Within r2SCAN+rVV10 shifted to the HSE06 gap, tin(IV) fluoride (space group P21/c) is found to have a n(589 nm) at 9° from c of 1.49, an index of refraction for b-polarized light (589 nm) of 1.50 and a principal refractive index at 589 nm (axis close to the bc-plane normal) of 1.54.
Within r2SCAN+U shifted to the HSE06 gap, LiCa2Mn2Si5O14(OH) (space group P-1) is found to have a refractive index n at 17° from [100] (λ = 589 nm) of 1.67, a n(589 nm) at 35° from c of 1.67 and a refractive index at 589 nm in a direction 55° from the b axis of 1.69.
Within r2SCAN shifted to the HSE06 gap, AgPdAuO4 (space group Imma) is found to have a refractive index n_a at 589 nm of 3.00, an index of refraction for b-polarized light (589 nm) of 3.50 and a real part of the refractive index for E ∥ c at 589 nm of 3.69.
IrSe2 (space group Pnma) was studied in r2SCAN shifted to the HSE06 gap, where its refractive index n_a at 589 nm equals 5.33, its index of refraction for b-polarized light (589 nm) equals 4.77 and its real part of the refractive index for E ∥ c at 589 nm equals 5.20.
LiLu(CO3)2 (space group R-3) was studied in r2SCAN shifted to the HSE06 gap, where its n_o(589 nm) equals 1.77 and its real part of the refractive index for E ∥ c at 589 nm equals 1.58.
Within r2SCAN+rVV10 shifted to the HSE06 gap, C10H10N2O8 (space group P-1) is found to have a refractive index at 589 nm in a direction 51° from the b axis of 1.53, a refractive index at 589 nm in a direction 46° from the b axis of 1.94 and a n(589 nm) at 28° from c of 2.06.
Within r2SCAN shifted to the HSE06 gap, Sr2WO5 (space group C2/c) is found to have a n(589 nm) at 3° from c of 2.05, an index of refraction for b-polarized light (589 nm) of 2.11 and a principal refractive index at 589 nm (axis close to the bc-plane normal) of 2.12.
Na3MgCo2O6 (space group C2) was studied in r2SCAN+U shifted to the HSE06 gap, where its refractive index at 589 nm normal to the ab plane equals 2.11, its refractive index at 589 nm in a direction 20° from the b axis equals 2.40 and its refractive index n at 20° from [100] (λ = 589 nm) equals 2.42.
Within r2SCAN+rVV10 shifted to the HSE06 gap, AuGaI3Br (space group P1) is found to have a refractive index n at 42° from [100] (λ = 589 nm) of 2.10, a n(589 nm) at 15° from c of 2.19 and a refractive index at 589 nm in a direction 42° from the b axis of 2.33.
Within r2SCAN+U+rVV10 shifted to the HSE06 gap, Rb2MoBrCl6 (space group P1) is found to have a n(589 nm) at 50° from c of 1.76, a n(589 nm) at 40° from c of 1.87 and a refractive index n at 46° from [100] (λ = 589 nm) of 2.08.
Na6RuF12 (space group P-1) was studied in r2SCAN shifted to the HSE06 gap, where its refractive index n at 44° from [100] (λ = 589 nm) equals 1.52, its refractive index at 589 nm in a direction 47° from the b axis equals 1.54 and its refractive index at 589 nm in a direction 45° from the b axis equals 2.10.
Cu2MnPaO6 (space group P1) was studied in r2SCAN+U shifted to the HSE06 gap, where its refractive index n at 46° from [100] (λ = 589 nm) equals 2.31, its refractive index at 589 nm in a direction 7° from the b axis equals 2.50 and its n(589 nm) at 38° from c equals 2.61.